Calculated properties

At the HSE06 ΔSCF on r2SCAN geometries level, the Ba_Hf-Si_Hf complex in monoclinic HfO2 (#14) (charge -2, atom: Ba with 9 O at 2.38 to 3.36 Å, part of the defect) (remark: such values missed their lab check, which had only other elements) shows a Ba 3d core-level shift with respect to Ba_Hf in the -2 charge state of 0.55 eV.